Simulation summary

MgLa2Y (space group P4mm, No. 99), under biaxial strain of -1.6% in the (001) plane | DFT-r2SCAN (remark: without LO-TO splitting) | highest zone-center phonon frequency: 203 cm⁻¹
TiPt2Cu (space group I4/mmm, No. 139) | EAM (force field) | elastic constant C44: 86.45 GPa | Poisson's ratio (Hill average): 0.370 | longitudinal speed of sound in a polycrystal: 4.445 km/s | transverse speed of sound in a polycrystal: 2.016 km/s | elastic Debye temperature: 278.2 K
SiGe3O8 (space group P-4, No. 81), under biaxial strain of +1.2% in the (001) plane | r2SCAN50 | calculated smallest direct gap: 10.11 eV | energy relative to the unstrained cell: 0.606 meV/atom | mean in-plane stress, positive in tension: 0.515 GPa
Al4NAs2Sb (space group I-4, No. 82) | DFT-PBEsol | elastic constant C44: 55.57 GPa | Poisson's ratio (Hill average): 0.288 | longitudinal speed of sound in a polycrystal: 5.860 km/s | transverse speed of sound in a polycrystal: 3.198 km/s | elastic Debye temperature: 390.5 K
Ti6HfAl (space group P-6m2, No. 187) | DFT-r2SCAN | density: 5.775 g/cm³ | mean distance to the nearest neighbour: 2.893 Å | lattice constant a: 5.910 Å | lattice constant c: 4.684 Å | mean distance from Al to its 12 nearest neighbours: 2.920 Å | mean distance from Hf to its 12 nearest neighbours: 2.931 Å
calcium indium oxide (CaIn2O4) (space group Fd-3m, No. 227), under biaxial strain of -2.4% in the (001) plane | DFT-HSE06 | density: 5.661 g/cm³ | mean distance to the nearest neighbour: 2.179 Å | shortest distance from Ca to its first shell of neighbours: 2.222 Å | longest distance from Ca to its first shell of neighbours: 2.222 Å | strain normal to the (001) plane: 3.256 %
Cd4HgSeTe4 (space group I-4m2, No. 119) | DFT-PBEsol | volume: 33.0 Å³ per atom
CsKAuSb (space group P21/m, No. 11), under 2 GPa | DFT-PBEsol | calculated smallest direct gap: 0.830 eV
Cs2AsF5 (space group I4mm) | DFT-PBEsol | static dielectric constant: 7.0
Ni3C (space group R-3c) | DFT-r2SCAN | formation energy: 0.05 eV per atom [lab value: Ni3C (hexagonal, R-3c): formation enthalpy = 36 kJ/mol (298 K)]
strontium metasilicate (SrSiO3) (space group Pm-3m, No. 221), under 15 GPa | r2SCAN+D4 | calculated smallest direct gap: 5.470 eV
COS (space group R3m), at 3 GPa | r2SCAN+D3(BJ) | lowest optical phonon at the zone centre (negative if imaginary): 157.4 cm⁻¹